Compound, Case, Functional, Smallest bonded Al–Ni distance [Å], Largest bonded Al–Ni distance [Å], Lower end of the Al–Al bond-length range [Å], Upper end of the Al–Al bond-length range [Å], Al(surface)-O(adsorbate) bond distance [Å]
NiAl(110) (clean surface), "surface Al atom (bonded to 6 Ni and 4 Al, and to O of the adsorbate; 0.1 Å above the adsorbate-free surface's top heavy atom; one of 2 alike) beside intact adsorbed SO2, adsorption density 1.08 nm⁻²", r2SCAN+rVV10, 2.45, 2.69, 2.91, 2.97, 1.83